Calculated properties

crystal  system  method  remark  result
aqueous-phase Ge–O bond-breaking reaction between HF and GeH3-OH  3 further explicit waters, etchant at 1 mol/L, associative path  ωB97M-V/C-PCM//B3LYP-D4  this method missed its lab check; the change with temperature is unreliable  log10 of the per-bond transition state theory rate in s⁻¹ at 80 °C in 1 M etchant 1.3
cleavage by aqueous HCl of the Hf–N bond in a Hf(OH)3-NHHf(OH)3 cluster modeling the oxidized surface of hafnium nitride  3 further explicit waters, etchant at 1 mol/L, its parts already together, a path on which the metal first binds the new group  ωB97M-V/C-PCM//B3LYP-D4  this method missed its lab check; the change with temperature is unreliable; the metal has fewer neighbors than in many solids, so may react far more easily than its film; the metal may hold too few waters; ωB97M-V's barriers on metals are below measured ones; forms with a further bridge, which can be much lower, were left out  log10 k (Eyring, per bond, k in s⁻¹, 80 °C, 1 M preassociated etchant) 1.4
cleavage of the Si–C bond in SiF3-CH2SiH3 (model cluster for SiC or SiCO) by aqueous HF2⁻  3 further explicit waters, etchant at 1 mol/L, associative path  PBE0-D3(BJ)/SMD//B3LYP-D4  this method missed its lab check; the change with temperature is unreliable  log10 of the per-bond transition state theory rate in s⁻¹ at 80 °C in 1 M etchant -5.1
aqueous cleavage of the Ga-O bond of [Ga(H2O)5-OH2]³⁺ by water  3 further explicit waters, in pure water, water exchange  PBE0-D3(BJ)/SMD//B3LYP-D4  this method missed its lab check; the change with temperature is unreliable; continuum solvation is poor at so high a charge; ωB97M-V's barriers on metals are below measured ones  per-bond log10 TST rate (rate in s⁻¹) in water alone at T = 80 °C 6.0; per-bond log10 TST rate (rate in s⁻¹) in water alone at T = 160 °C 7.2
the aqueous cleavage of the Si-O bond of Si(OH)3-OSi(OH)3 (a cluster model of SiO2) by F⁻  1 further explicit water, etchant at 1 mol/L, associative path  LC-ωPBE-D3(BJ)/SMD//B3LYP-D4  this method missed its lab check; the change with temperature is unreliable; with so few waters the separated reactants lie too high, so the etchant seems too reactive  log10 of the per-bond transition state theory rate in s⁻¹ at 80 °C in 1 M etchant 5.2
In(OH)2(H2O)–AsH2 + H2O (aqueous In–As cleavage, InAs cluster model)  3 further explicit waters, in pure water, hydrolysis  LC-ωPBE-D3(BJ)/SMD//B3LYP-D4  this method missed its lab check; the change with temperature is unreliable; the metal has fewer neighbors than in many solids, so may react far more easily than its film; the metal may hold too few waters; ωB97M-V's barriers on metals are below measured ones  per-bond log10 TST rate (rate in s⁻¹) in water alone at T = 80 °C -0.4; per-bond log10 TST rate (rate in s⁻¹) in water alone at T = 160 °C 0.2
rupture of the silicon–silicon bond in a Si(OH)3-SiH3 cluster representing silicon by HF together with H3O⁺ in aqueous medium  3 further explicit waters, etchant at 1 mol/L, its parts already together, associative path  r²SCAN-D4/SMD//B3LYP-D4  this method missed its lab check; the change with temperature is unreliable  log10 k (Eyring, per bond, k in s⁻¹, 80 °C, 1 M preassociated etchant) -3.3
aqueous-phase scission of the silicon–oxygen bond in Si(OSiH3)2(OH)-OH (a molecular model for SiO2) by H3PO4  3 further explicit waters, etchant at 1 mol/L, associative path  ωB97M-V/C-PCM//B3LYP-D4  this method missed its lab check; the change with temperature is unreliable  log10 of the per-bond transition state theory rate in s⁻¹ at 80 °C in 1 M etchant 2.2; log10 of the per-bond transition state theory rate in s⁻¹ at 160 °C in 1 M etchant 2.1
splitting by F⁻, with water as the solvent, of the Zr–N bond in the Zr(OH)3-NHZr(OH)3 cluster used to model the oxidised surface of a nitride of zirconium  3 further explicit waters, etchant at 1 mol/L, a path on which the metal first binds the new group  r²SCAN-D4/SMD//B3LYP-D4  this method missed its lab check; the change with temperature is unreliable; the metal has fewer neighbors than in many solids, so may react far more easily than its film; the metal may hold too few waters; ωB97M-V's barriers on metals are below measured ones; forms with a further bridge, which can be much lower, were left out  log10 of the per-bond transition state theory rate in s⁻¹ at 80 °C in 1 M etchant 5.2
Ga–As bond oxidation in Ga(OH)2(H2O)-AsH2 (GaAs cluster model) by aqueous Br2  3 further explicit waters, etchant at 1 mol/L, multistep oxidation  PBE0-D3(BJ)/SMD//B3LYP-D4  this method missed its lab check; the change with temperature is unreliable; rough, as its top isn't a saddle; the metal has fewer neighbors than in many solids, so may react far more easily than its film; the metal may hold too few waters; ωB97M-V's barriers on metals are below measured ones  log10 of the per-bond transition state theory rate in s⁻¹ at 80 °C in 1 M etchant 10.5
oxidative attack of aqueous HO2⁻ on the Ge–Si bond of the GeH2(SiH3)–SiH3 cluster model of SiGe  6 further explicit waters, etchant at 1 mol/L, multistep oxidation  LC-ωPBE-D3(BJ)/SMD//B3LYP-D4  this method missed its lab check; the change with temperature is unreliable; ωB97M-V's barriers for Ge and SiGe are far above those from measured etch rates  log10 of the per-bond transition state theory rate in s⁻¹ at 80 °C in 1 M etchant -0.4
rupture by HF in an aqueous medium of the silicon-silicon bond in the SiH(GeH3)2-SiH3 cluster used to model SiGe  3 further explicit waters, etchant at 1 mol/L, direct path with no adduct  ωB97M-V/C-PCM//B3LYP-D4  this method missed its lab check; the change with temperature is unreliable  log10 of the per-bond transition state theory rate in s⁻¹ at 80 °C in 1 M etchant -7.9
Si–O scission by HF2⁻(aq) at the Si(OH)2-O linkage of the ring cluster Si(OH)2O(SiH2O)2 representing strained SiO2  3 further explicit waters, etchant at 1 mol/L, associative path  ωB97M-V/C-PCM//B3LYP-D4  this method missed its lab check; the change with temperature is unreliable  log10 of the per-bond transition state theory rate in s⁻¹ at 80 °C in 1 M etchant 5.2
Si-O scission by H3PO4 (aqueous, HSQ cluster model SiH(OH)2-OSiH3)  3 further explicit waters, etchant at 1 mol/L, associative path  LC-ωPBE-D3(BJ)/SMD//B3LYP-D4  this method missed its lab check; the change with temperature is unreliable  log10 of the per-bond transition state theory rate in s⁻¹ at 80 °C in 1 M etchant 0.9; log10 of the per-bond transition state theory rate in s⁻¹ at 160 °C in 1 M etchant 1.3
the aqueous cleavage of the Si-N bond of Si(OH)2-NH in the ring Si(OH)2NH(SiH2NH) (a cluster model of silicon nitride) by water (helped by H3PO4)  3 further explicit waters, etchant at 1 mol/L, associative path  ωB97M-V/C-PCM//B3LYP-D4  this method missed its lab check; the change with temperature is unreliable; ωB97M-V's Si-N barriers are far below those from measured etch rates  log10 of the per-bond transition state theory rate in s⁻¹ at 80 °C in 1 M etchant 8.7; log10 of the per-bond transition state theory rate in s⁻¹ at 160 °C in 1 M etchant 7.7
aqueous cleavage of the Si-H bond of Si(SiH3)3-H (a cluster model of silicon) by water (helped by F⁻)  3 further explicit waters, etchant at 1 mol/L, associative path  PBE0-D3(BJ)/SMD//B3LYP-D4  this method missed its lab check; the change with temperature is unreliable  log10 of the per-bond transition state theory rate in s⁻¹ at 80 °C in 1 M etchant -8.3